Simulation summary

r2SCAN+rVV10 run on a free-standing (100) film of 4 cation layers cut from α-PbO2-type (Pbcn) GeO2, indexed on a 4.3 × 5.3 × 4.8 Å cell, bare (remark: not checked against measurements) finished: surface stress along the cell's 4.77 Å edge (positive if tensile) = -4.41 N/m, surface stress perpendicular to the cell's 4.77 Å edge (positive if tensile) = -1.79 N/m, magnitude of the shear surface stress along the cell's 4.77 Å edge = 0.00 N/m